DFT results

## Ca6In2O (#225)
SevenNet-l3i5 (machine-learned potential) results
shear modulus (VRH average): 17.52 GPa
Hill Young's modulus EH: 44.03 GPa
elastic constant C11: 45.00 GPa
elastic constant C12: 22.76 GPa
elastic constant C44: 23.76 GPa
Poisson's ratio (Hill): 0.257

## ScCo2Ga4 (#166), on the lattice of ScIr2Ga4
MACE-MPA-0 (machine-learned potential) results
shear modulus (VRH average): 33.87 GPa
Hill Young's modulus EH: 85.95 GPa
elastic constant C11: 113.5 GPa
elastic constant C12: 47.90 GPa
elastic constant C13: 27.65 GPa
elastic constant C33: 124.8 GPa

## Ta2WCo5 (#47)
SevenNet-0 (machine-learned potential) results
shear modulus (VRH average): 50.43 GPa
Hill Young's modulus EH: 140.6 GPa
Poisson's ratio (Hill): 0.394
longitudinal sound velocity vl (polycrystalline): 4.607 km s⁻¹
polycrystalline shear wave velocity: 1.926 km s⁻¹
elastic Debye temperature θD: 277.1 K

## rock-salt InN (Fm-3m)
BEEF-vdW results
shear modulus (VRH average): 93.06 GPa
Hill Young's modulus EH: 231.2 GPa
Poisson's ratio (Hill): 0.242
longitudinal sound velocity vl (polycrystalline): 5.810 km s⁻¹
polycrystalline shear wave velocity: 3.387 km s⁻¹
elastic Debye temperature θD: 473.5 K
observed: InN (P63mc): Debye temperature 660 K (298 K)

## Hg2CdSTe2 (#119)
optPBE-vdW results
shear modulus (VRH average): 10.22 GPa
Hill Young's modulus EH: 28.10 GPa
elastic constant C11: 58.03 GPa
elastic constant C12: 23.01 GPa
elastic constant C13: 33.05 GPa
elastic constant C33: 44.62 GPa

## Pt2ZnSi (#11)
MACE-MPA-0 (machine-learned potential) results
shear modulus (VRH average): 43.92 GPa
Hill Young's modulus EH: 116.6 GPa
Poisson's ratio (Hill): 0.327
longitudinal sound velocity vl (polycrystalline): 3.679 km s⁻¹
polycrystalline shear wave velocity: 1.866 km s⁻¹
elastic Debye temperature θD: 247.5 K

## K2AgCl (#63)
SevenNet-0 (machine-learned potential) results
remark: doubtful: it relaxed to a cell whose proportions differ from the given one's by over 8%
shear modulus (VRH average): 6.05 GPa
Hill Young's modulus EH: 15.21 GPa
Poisson's ratio (Hill): 0.258
longitudinal sound velocity vl (polycrystalline): 2.756 km s⁻¹
polycrystalline shear wave velocity: 1.574 km s⁻¹
elastic Debye temperature θD: 155.3 K

## Ta3PdNi2 (#123)
MACE-MPA-0 (machine-learned potential) results
shear modulus (VRH average): 58.24 GPa
Hill Young's modulus EH: 159.2 GPa
elastic constant C11: 266.3 GPa
elastic constant C12: 160.5 GPa
elastic constant C13: 160.9 GPa
elastic constant C33: 291.8 GPa

## InSCl (#160)
r2SCAN+D3(BJ) results
shear modulus (VRH average): 10.09 GPa
Hill Young's modulus EH: 26.76 GPa
elastic constant C11: 66.65 GPa
elastic constant C12: 22.66 GPa
elastic constant C13: 11.26 GPa

## Ti2Fe2Rh2ZnAl (#115)
PET-OMat-S (machine-learned potential) results
shear modulus (VRH average): 87.46 GPa
Hill Young's modulus EH: 225.6 GPa
elastic constant C11: 297.9 GPa
elastic constant C12: 112.3 GPa
elastic constant C13: 125.2 GPa
elastic constant C33: 285.2 GPa

## Ti3Ag2Al (#123)
PET-OMat-S (machine-learned potential) results
shear modulus (VRH average): 43.82 GPa
Hill Young's modulus EH: 115.4 GPa
elastic constant C11: 141.7 GPa
elastic constant C12: 77.79 GPa
elastic constant C13: 89.42 GPa
elastic constant C33: 154.0 GPa

## ZrCoNi6 (#123)
MACE-MPA-0 (machine-learned potential) results
shear modulus (VRH average): 78.06 GPa
Hill Young's modulus EH: 205.8 GPa
elastic constant C11: 293.0 GPa
elastic constant C12: 117.8 GPa
elastic constant C13: 153.6 GPa
elastic constant C33: 260.0 GPa

## Mg2TiS4 (#164)
MACE-MPA-0 (machine-learned potential) results
shear modulus (VRH average): 19.55 GPa
Hill Young's modulus EH: 51.51 GPa
elastic constant C11: 67.33 GPa
elastic constant C12: 33.62 GPa
elastic constant C13: 31.49 GPa
elastic constant C33: 102.1 GPa

## IrCuNi2Al4 (#166)
PET-OMat-S (machine-learned potential) results
shear modulus (VRH average): 68.34 GPa
Hill Young's modulus EH: 179.6 GPa
elastic constant C11: 277.6 GPa
elastic constant C12: 116.7 GPa
elastic constant C13: 87.77 GPa
elastic constant C33: 310.0 GPa

## Ti6W5Rh (Immm)
SevenNet-l3i5 (machine-learned potential) results
shear modulus (VRH average): 48.43 GPa
Hill Young's modulus EH: 133.9 GPa
Poisson's ratio (Hill): 0.383
longitudinal sound velocity vl (polycrystalline): 4.715 km s⁻¹
polycrystalline shear wave velocity: 2.055 km s⁻¹
elastic Debye temperature θD: 275.4 K

## Au4Cu3 (Immm)
SevenNet-l3i5 (machine-learned potential) results
shear modulus (VRH average): 27.47 GPa
Hill Young's modulus EH: 77.09 GPa
Poisson's ratio (Hill): 0.403
longitudinal sound velocity vl (polycrystalline): 3.362 km s⁻¹
polycrystalline shear wave velocity: 1.355 km s⁻¹
elastic Debye temperature θD: 183.2 K

## YRuIn5 (#123)
PET-OMat-S (machine-learned potential) results
shear modulus (VRH average): 32.92 GPa
Hill Young's modulus EH: 85.63 GPa
elastic constant C11: 118.3 GPa
elastic constant C12: 43.22 GPa
elastic constant C13: 53.30 GPa
elastic constant C33: 108.0 GPa

## PdAu6In2 (#12)
SevenNet-l3i5 (machine-learned potential) results
shear modulus (VRH average): 7.33 GPa
Hill Young's modulus EH: 21.53 GPa
Poisson's ratio (Hill): 0.469
longitudinal sound velocity vl (polycrystalline): 2.877 km s⁻¹
polycrystalline shear wave velocity: 0.698 km s⁻¹
elastic Debye temperature θD: 89.52 K

## Ti2Pd2GeSi (Pmc21)
PET-OMat-S (machine-learned potential) results
shear modulus (VRH average): 69.90 GPa
Hill Young's modulus EH: 182.4 GPa
Poisson's ratio (Hill): 0.305
longitudinal sound velocity vl (polycrystalline): 5.810 km s⁻¹
polycrystalline shear wave velocity: 3.078 km s⁻¹
elastic Debye temperature θD: 412.1 K

## CeFeGa2 (Cmcm)
PET-OMat-S (machine-learned potential) results
shear modulus (VRH average): 26.17 GPa
Hill Young's modulus EH: 70.17 GPa
Poisson's ratio (Hill): 0.341
longitudinal sound velocity vl (polycrystalline): 3.794 km s⁻¹
polycrystalline shear wave velocity: 1.865 km s⁻¹
elastic Debye temperature θD: 235.7 K

## Co2NiCu4 (#1)
MACE-MPA-0 (machine-learned potential) results
shear modulus (VRH average): 66.42 GPa
Hill Young's modulus EH: 174.1 GPa
Poisson's ratio (Hill): 0.311
longitudinal sound velocity vl (polycrystalline): 5.218 km s⁻¹
polycrystalline shear wave velocity: 2.733 km s⁻¹
elastic Debye temperature θD: 403.3 K

## Fe2PtPdNi4 (#25)
MACE-MPA-0 (machine-learned potential) results
shear modulus (VRH average): 90.70 GPa
Hill Young's modulus EH: 236.3 GPa
Poisson's ratio (Hill): 0.303
longitudinal sound velocity vl (polycrystalline): 5.454 km s⁻¹
polycrystalline shear wave velocity: 2.901 km s⁻¹
elastic Debye temperature θD: 416.0 K

## Au2Ag6Sb (Immm)
r2SCAN results
shear modulus (VRH average): 23.80 GPa
Hill Young's modulus EH: 66.20 GPa
Poisson's ratio (Hill): 0.391
longitudinal sound velocity vl (polycrystalline): 3.365 km s⁻¹
polycrystalline shear wave velocity: 1.426 km s⁻¹
elastic Debye temperature θD: 182.0 K

## Sr4PbS5 (#139)
SevenNet-l3i5 (machine-learned potential) results
shear modulus (VRH average): 26.44 GPa
Hill Young's modulus EH: 67.30 GPa
elastic constant C11: 83.36 GPa
elastic constant C12: 42.64 GPa
elastic constant C13: 22.57 GPa
elastic constant C33: 102.4 GPa